Calculated properties

r²SCAN+rVV10 gives anatase TiO$_2$ (101) (bulk I41/amd, free-standing slab, 6 cation layers) (2×1 supercell, non-passivated, 1 La_Ti and 1 F_O in each 39 Å² cell, dopants placed in the interior (middle) layers) (remark: not checked against measurements) a mean effective coordination number of La of 5.7, a mean bond length of La of 2.289 Å, a mean Bader charge of La of 2.21 e, a mean number of cations bound to F of 2, a mean bond length of F of 2.210 Å and a mean Bader charge of F of -0.79 e.

r²SCAN+rVV10 gives a vacuum-separated HfO$_2$ (010) slab containing 6 cation planes and constructed from the non-centrosymmetric orthorhombic structure (space group Pca2_1) (polar axis c, 2×1 cell, bare, doped with 2 La for Hf and 1 O vacancy per 53 Å² cell, dopants in the second cation layer at the face with the higher vacuum level before doping) (remark: not checked against measurements) a mean effective coordination number of La of 7.15, a mean bond length of La of 2.452 Å, a mean Bader charge of La of 2.19 e, a shortest distance from La to La of 4.76 Å, a shortest distance from La to O vacancy of 2.01 Å and a mean change in the bond vectors far from the dopants of 0.07 Å.